DFT results

Crystal; Symmetry; Case; Theory; Remark; Result
Ta2Nb3VC3; P3m1; -; LDA; -; formation energy -0.55 eV atom⁻¹
BaSrZn; P4/mmm; -; PBEsol; -; formation energy -0.11 eV atom⁻¹
ordered Mg0.25Zn0.25Cd0.25Hg0.25Se; I-4; -; HSE06; -; calculated VBM–CBM gap 1.66 eV
AgLiTe; Cmme; -; PBEsol; -; mh* (harmonic average over directions) 0.490 m0
Al2PtV; P4/mmm; -; PBEsol; -; average volume per atom 14.1 A^3/atom
La3OSn; Pm-3m; -; WC; -; average DOS within approximately ±0.4 eV of the Fermi level 0.887 states/eV per atom
RhTiZr2; P4/mmm; -; PBEsol; -; "direction-averaged ρλ 8.705 10⁻¹⁶ Ω m²; ρ0λ within the basal plane 8.065 10⁻¹⁶ Ω m²; product of resistivity and electron mean free path along the c direction 10.35 10⁻¹⁶ Ω m²; ν (Hill average) 0.350; longitudinal wave speed cL in a polycrystal 5.083 km s⁻¹; transverse wave speed cT in a polycrystalline solid 2.443 km s⁻¹"
C2SiTi; P-4m2; [001] axis strained by +2%, remaining dimensions unchanged; HSE06; -; calculated VBM–CBM gap 0.98 eV
C5Si4Ti; Imm2; -; PBEsol; doubtful; static εr 14.1
CaIn2P2; R-3m; -; r2SCAN; -; "mass density 4.433 g cm⁻³; mean distance to the closest neighbouring atom 2.686 Å; lattice constant a 4.054 Å; c-axis lattice parameter 26.19 Å; average distance from the Ca site to its 6 nearest neighbors 2.948 Å"
alpha-AgGaO2; -; -; PET-OMAD-S (machine-learned potential); -; "Hill-averaged shear modulus GH 45.75 GPa; Hill Young's modulus EH 124.4 GPa; ω_max(Γ) of the simulation cell 639.8 1/cm; ν (Hill average) 0.359"
XA-type CoFe2Si; -; -; PET-OMat-S (machine-learned potential); -; formation energy -0.37 eV atom⁻¹
C3GeSi4; Pmm2; -1% biaxial strain parallel to (001); PBEsol; without LO-TO splitting; maximum zone-center phonon frequency (no LO-TO splitting) 807 1/cm
ordered Hg0.5Zn0.5Se0.5S0.5; Cc; uniaxial strain ε = +2.4% along [010]; HSE06; -; "distance from Hg to its farthest first-shell neighbor 2.668 Å; mean transverse strain ε_trans -0.782 %"
AlV; Pmma; -; PET-MAD-S 1.6 (machine-learned potential); -; energy per atom referenced to the Cmmm structure -2.53 meV per atom
O6PbSSr; P312; -; BEEF-vdW; -; frequency of the lowest Γ-point optical mode (negative values denote imaginary frequencies) 66.60 1/cm